Computed values

Q: What does PBEsol give for francium thallium gallium chloride (Fr2TlGaCl6) (space group No. 225)?
A: The compression modulus is 23 GPa.

Task: estimate the Stillinger-Weber (force field) result for ZnCd2S2Te (space group No. 156).
Answer: compression modulus 68 GPa

Task: estimate the HSE06 result for Ni2AgZn (space group P4/mmm).
Answer: compression modulus 139 GPa

Q: What does PET-OMat-S (machine-learned potential) give for scandium tin sulfide (Sc2SnS4) (space group No. 12)?
A: The compression modulus is 53 GPa.

Q: What does PET-OMat-S+D3(BJ) (machine-learned potential) give for Zn5S4Te (space group I-4)?
A: The compression modulus is 69 GPa.

Q: What does PET-OMAD-S (machine-learned potential) give for cubic SiAs2?
A: The compression modulus is 86 GPa.

Task: estimate the SevenNet-l3i5 (machine-learned potential) result for magnesium zinc telluride (Mg4ZnTe5) (space group No. 160).
Answer: compression modulus 33 GPa

Task: estimate the WC result for sodium arsenide (Na3As) (space group No. 221).
Answer: compression modulus 12 GPa
In the lab, Na3As (α, P63/mmc) shows a bulk modulus of 24.5 GPa.